Simulation summary

crystal & space group & system & functional & formation energy [eV] \\
\hline
titanium trisulphide (TiS$_3$) & P2$_1$/m & neutral titanium vacancy (VTi), supercell of 32 atoms, under titanium-rich conditions & r²SCAN+D3(BJ) & 7.59 \\
ordered Ge$_{0.3}$Si$_{0.7}$ & Cm & neutral silicon vacancy (VSi) (site 2 of 7), supercell of 30 atoms, under silicon-rich conditions & PBE & 3.41 \\